DFT results

According to r2SCAN+rVV10, Si2H6 on Si(100)-(2×1) with each dimer atom capped by a single H (non-dissociative adsorption, θ = 0.85 nm⁻²) has a vacuum-level change caused by the adsorbate of 0.02 eV.